Simulation summary

- monoclinic GeSi3C6 (Cm, No. 8): HSE06 hybrid DFT ΔHf 0.57 eV/atom
- monoclinic TiHfCN (P2/m, No. 10): HISS cell volume per atom 10.8 Å^3/atom
- monoclinic Ba4P2ClBr (P2/m, No. 10): DFT (PBEsol) cell volume per atom 35.0 Å^3/atom
- Cd2SnSiAs4 (I-4): SOGGA polycrystalline shear modulus in the Voigt-Reuss-Hill approximation 27.09 GPa, Young's modulus (Voigt–Reuss–Hill average) 71.05 GPa, highest Γ-point phonon frequency of the simulation cell 375.2 cm-1, alloy formation enthalpy from the I-42d parent compounds CdSiAs2 and CdSnAs2 2.599 meV per atom, isotropic Poisson ratio (VRH) 0.311, longitudinal wave speed cL in a polycrystal 4.255 km s⁻¹